{"formula": "GeSeTe", "sg": "P21/m", "case": "ultrathin sheet, 2L", "xc": "rVV10", "energy of cleavage [J/m²]": 0.49}
{"formula": "AsP", "sg": "P21/m", "case": "ultrathin sheet, 4L", "xc": "r²SCAN+D3(BJ)", "energy of cleavage [J/m²]": 0.32}
{"formula": "NbMoS2Se2", "sg": "C2/m", "case": "ultrathin sheet, 2L", "xc": "r²SCAN+D3(BJ)", "energy of cleavage [J/m²]": 0.48}
{"formula": "ScSbSe3", "sg": "R3m", "case": "ultrathin sheet, 1-layer", "xc": "r²SCAN+rVV10", "energy of cleavage [J/m²]": 0.36}
{"formula": "Te2Se", "sg": "P63mc", "case": "ultrathin sheet, 2L", "xc": "r²SCAN+D3(BJ)", "energy of cleavage [J/m²]": 0.39}
{"formula": "SbSe2", "sg": "P-3m1", "case": "ultrathin sheet, 5L", "xc": "r²SCAN+D3(BJ)", "energy of cleavage [J/m²]": 0.37}
{"formula": "HfZr2NbS8", "sg": "C2/m", "case": "ultrathin sheet, 2L", "xc": "rev-vdW-DF2", "energy of cleavage [J/m²]": 0.37}
{"formula": "niobium(IV) telluride", "sg": "P-6m2", "case": "ultrathin sheet, 2L", "xc": "r²SCAN+D3(BJ)", "energy of cleavage [J/m²]": 0.51}
{"formula": "Zr3Ti2S10", "sg": "C2/m", "case": "ultrathin sheet, 1-layer", "xc": "r²SCAN+D3(BJ)", "energy of cleavage [J/m²]": 0.36}
{"formula": "Sn2Ge2S3Se5", "sg": "Pm", "case": "ultrathin sheet, 1-layer", "xc": "HSE06+D3", "energy of cleavage [J/m²]": 0.22}
{"formula": "IrSnSe4", "sg": "C2/m", "case": "ultrathin sheet, 1-layer", "xc": "rVV10", "energy of cleavage [J/m²]": 0.52}
{"formula": "Hf2ZrSnS8", "sg": "Pm", "case": "ultrathin sheet, 1-layer", "xc": "PET-OMAD-S+D3(BJ) (machine-learned potential)", "energy of cleavage [J/m²]": 0.60}
{"formula": "CaMnCl6", "sg": "C2", "case": "ultrathin sheet, 1-layer", "xc": "rVV10", "energy of cleavage [J/m²]": 0.22}
{"formula": "1T-TiS2", "sg": "P-3m1", "case": "sheet, 1 layer", "xc": "DFT (LDA)", "energy of cleavage [J/m²]": 0.40}
{"formula": "NbS2H", "sg": "R3m", "case": "ultrathin sheet, 1-layer", "xc": "rev-vdW-DF2", "energy of cleavage [J/m²]": 0.35}
{"formula": "Y2OBr2", "sg": "C2/m", "case": "ultrathin sheet, 1-layer", "xc": "rVV10", "energy of cleavage [J/m²]": 0.28}